Crystal & Symmetry & System & Functional & Result \\
\hline
Ge$_{4}$SeF$_{6}$ & #146 & - & r2SCAN+rVV10 & calculated band gap 2.80 eV \\
CaGaSbS & #160 & - & HSE06 hybrid DFT & volume 30.7 Å³/atom \\
Hg$_{4}$PbTe$_{5}$ & #166 & - & r2SCAN meta-GGA & density 9.277 g/cm³; mean distance to the nearest neighbour 3.061 Å; lattice constant a 4.354 Å; lattice constant c 53.88 Å; mean distance from the Hg site to its 6 nearest neighbours 3.067 Å \\
ZnAs$_{2}$Te & #160 & under biaxial strain of +0.5% in the (0001) plane & HSE06+D3 & strain normal to the (0001) plane -0.309 % \\